NbSeSH (space group R3m) (-1.5% uniaxial strain along [11-20]) was studied in PET-OMat-S+D3(BJ) (machine-learned potential), where its energy relative to the unstrained cell equals 2.273 meV/atom and its uniaxial stress, positive in tension equals -3.173 GPa.

CrPt2In (space group P4/mmm) ((001) in-plane biaxial strain of -1.2%) was studied in MACE-MPA-0 (machine-learned potential), where its energy relative to the unstrained cell equals 2.451 meV/atom and its mean in-plane stress, positive in tension equals -2.076 GPa.

Within r²SCAN+D3(BJ), C3H5N9 (space group P-1) ((001) biaxial strain, ε∥ = +2%, ε⊥ = 0) is found to have an energy relative to the unstrained cell of 1.287 meV/atom and a mean in-plane stress, positive in tension of 1.062 GPa.

Within optB88-vdW, Cd3ZnS2Te2 (space group R3m) (+0.5% biaxial strain in the (0001) plane) is found to have an energy relative to the unstrained cell of 0.377 meV/atom and a mean in-plane stress, positive in tension of 0.404 GPa.

Within rev-vdW-DF2, LiCdI3 (space group C2/m) (uniaxial strain ε = +1.6% along [100]) is found to have an energy relative to the unstrained cell of 0.499 meV/atom and a uniaxial stress, positive in tension of 0.272 GPa.

Within r²SCAN+D4, CsRbBrI (space group P4/mmm) (uniaxial strain ε = -3% along [100]) is found to have an energy relative to the unstrained cell of 1.268 meV/atom and a uniaxial stress, positive in tension of -0.253 GPa.

Ga7N5P2 (space group I-4m2) (uniaxial strain ε = -2% along [001]) was studied in r²SCAN, where its energy relative to the unstrained cell equals 2.205 meV/atom and its uniaxial stress, positive in tension equals -2.441 GPa.

Within r²SCAN, Ag3NO3Se (space group R3c) (+1.5% uniaxial strain along [1-100]) is found to have an energy relative to the unstrained cell of 0.236 meV/atom and a uniaxial stress, positive in tension of 0.412 GPa.

Within GGA-PBEsol, La5Ag4Cd (space group P4/mmm) (+1% biaxial strain in the (001) plane) (remark: doubtful) is found to have an energy relative to the unstrained cell of 0.394 meV/atom.

Within r²SCAN+rVV10, NbMoTe4 (space group P-3m1) ((0001) in-plane biaxial strain of +2%) (remark: doubtful: two programs disagree under rev-vdW-DF2) is found to have an energy relative to the unstrained cell of 8.493 meV/atom.

Within BEEF-vdW, Mo3S4 (space group R-3) (uniaxial strain ε = -0.75% along [1-100]) is found to have an energy relative to the unstrained cell of 0.300 meV/atom and a uniaxial stress, positive in tension of -0.525 GPa.

Within MACE-MPA-0+D3(BJ) (machine-learned potential), NbOBrI2 (space group C2/m) ((010) in-plane biaxial strain of -1%) is found to have an energy relative to the unstrained cell of 0.626 meV/atom and a mean in-plane stress, positive in tension of -0.359 GPa.